Computed values

When the reaction MoOF3* + H2 → MoHOF2* + HF on amorphous Ta2O5 with 4.7 OH nm⁻² after the reaction O-H* + MoOF4 → O-MoOF3* + HF (1.27 nm² cell) is calculated with r2SCAN+rVV10 (remark: an unconfirmed saddle; one patch of a glass that a learned potential made; the precursor's own reaction is doubtful; the slab has a lower form), the d_TS(H–F) of the bond formed in the reaction is 1.27 Å, the d_TS(Mo–H) of the bond formed in the reaction is 1.91 Å, the H-H distance at the transition state, for a bond that the reaction breaks is 0.87 Å, the Mo–F separation at the saddle point for the bond that breaks is 3.53 Å and the lower limit of the transition-state imaginary frequency is 273 cm^-1.